{"compound": "Sn2PtS3Se3", "space_group": "P3m1, No. 156", "system": "+1.6% biaxial strain in the (0001) plane, other dimensions held", "method": "rev-vdW-DF2", "computed Eg [eV]": 0.00}
{"compound": "gallium vanadate", "space_group": "C2/m, No. 12", "method": "r2SCAN", "mean distance d_avg of the 6 nearest atoms from the V site [Å]": 1.930}